Simulation summary

r²SCAN predicts that Mn2GaPo in I4/mmm has a modulus of elasticity in shear of 17 GPa and a tensile modulus of 42 GPa.
r²SCAN predicts that Rb5ZnGeBr3 in Cmcm has a magnetic moment of 0.00 μB/atom.
r²SCAN gives the (331) surface plane of cubic double perovskite UZnBa₂O₆ (remark: may be polar) a γ_surf of 1.00 J m-2.
PBEsol predicts that MnTi₆Sb in No. 200 has a magnetic moment of 0.20 μB/atom.